crystal; system; theory; remark; net Rh GPC at 100 °C [atoms/nm²]; net Rh GPC at 200 °C [atoms/nm²]
thermal atomic layer deposition of Rh on Rh(100) using [RhCl(CO)2]2 and CH3OH; doses: 10 Pa for 2 s then 100 Pa for 10 s, with 5 s purges; a mean-field microkinetic model on r²SCAN+rVV10//rev-vdW-DF2 (worse than guessing on published processes); "this model missed its lab check; the model has no sink for the precursor's carbon, so any that stays limits growth; no growth of Rh; that may be false, as this functional puts deposition too far uphill"; 0.00; 0.0056